Simulation summary

PBE run on AlIn2Ga3N6 (Cm, monoclinic), +0.5% uniaxial deformation along [100] finished: theoretical smallest direct gap = 0.968 eV